Computed values

r²SCAN predicts that Ca2Pd2Au15 in R-3m, No. 166 has a formation energy per atom of -0.3 eV per atom.